With PBEsol, at 300 K with vibrations, we obtain for Y2PaCH4 in R3m a volume at 300 K with vibrations by PBEsol of 12.80 Å³ per atom.

With PBEsol, at 300 K with vibrations, we obtain for La3 P8 Th5 in R-3m a volume at 300 K with vibrations by PBEsol of 25.34 Å³ per atom.

With PBEsol, at 300 K with vibrations, we obtain for Cu4 Na1 P2 in P42/mnm a volume at 300 K with vibrations by PBEsol of 13.77 Å³ per atom.

Calculations on LaTc2P2 in I4/mmm with PBEsol, at 300 K with vibrations yield a volume at 300 K with vibrations by PBEsol of 17.32 Å³ per atom.